First-principles data

tetragonal Y2NBi in P4/nmm, (100) face, 6.8 Å film by PBEsol -> electron work function 3.4 eV
D019 trititanium aluminide, W_Ti defect, 1 in 18 by HSE06 -> theoretical E_gap (HOMO-LUMO) 0.000 eV
rhombohedral Al4CuIr2 in R-3m by r2SCAN -> atomic volume 15 Å^3/atom
tetragonal Zr5Sc4 in I4/mmm, (110) face, 20.2 Å film by HSE06 -> theoretical band gap 0.0 eV